Cs2O2 in Immm | r²SCAN+rVV10 | occupation n_5p per Cs atom: 5.9 | VBM-referenced center of mass of the occupied Cs 5p partial DOS: -8.93 eV | occupation n_2p per O atom: 4.7 | VBM-referenced center of mass of the occupied O 2p partial DOS: -2.86 eV
LaCoSi2 in R-3m | DFT-r2SCAN | occupation n_3p per Si atom: 2.8 | mean energy of the filled silicon 3p states measured from the Fermi level: -3.74 eV
triclinic KS2F9 in P-1, no. 2 | r²SCAN+rVV10 | occupation n_3p per K atom: 6.0 | VBM-referenced center of mass of the occupied K 3p partial DOS: -10.84 eV | occupation n_3p per S atom: 1.8 | VBM-referenced center of mass of the occupied S 3p partial DOS: -6.57 eV | occupation n_2p per F atom: 5.3 | VBM-referenced center of mass of the occupied F 2p partial DOS: -4.18 eV
rhombohedral Sr3EuRhO6 in R-3c, no. 167 | DFT-r2SCAN | occupation n_5d per Eu atom: 1.3 | VBM-referenced center of mass of the occupied Eu 5d partial DOS: -3.35 eV | occupation n_4f per Eu atom: 6.3 | VBM-referenced center of mass of the occupied Eu 4f partial DOS: -0.86 eV | occupation n_4d per Rh atom: 7.3 | VBM-referenced center of mass of the occupied Rh 4d partial DOS: -2.61 eV
monoclinic LaY3Te6 in P2_1/m, no. 11 | r²SCAN+rVV10 | occupation n_5d per La atom: 1.9 | occupation n_4f per La atom: 0.2 | VBM-referenced center of mass of the occupied La 4f partial DOS: -1.71 eV | occupation n_4d per Y atom: 1.8 | occupation n_5s per Te atom: 1.7 | VBM-referenced center of mass of the occupied Te 5s partial DOS: -10.78 eV
K2CdAu4S4 in Ibam | DFT-r2SCAN | occupation n_3p per S atom: 4.9 | VBM-referenced center of mass of the occupied S 3p partial DOS: -2.82 eV
hexagonal ScAgGe in P-62m, no. 189 | DFT-r2SCAN | occupation n_4p per Ge atom: 3.5 | mean energy of the filled germanium 4p states measured from the Fermi level: -2.96 eV
stannite Cu2ZnSiS4 in I-42m, no. 121 | DFT-r2SCAN | occupation n_3d per Cu atom: 9.8 | VBM-referenced center of mass of the occupied Cu 3d partial DOS: -1.84 eV | occupation n_3d per Zn atom: 10 | VBM-referenced center of mass of the occupied Zn 3d partial DOS: -7.50 eV | occupation n_3p per Si atom: 2.2 | occupation n_3p per S atom: 4.9